r2SCAN gives As on Ga's site next to Sn on Ga's site in zinc-blende GaAs [F-43m] (charge +1, atom: Ga with 4 As at 2.44 to 2.47 Å, 4.0 Å from the defect) a Bader charge of Ga (ground state) of 0.66 e and a change in the Bader charge of Ga (from the perfect crystal) of -0.01 e.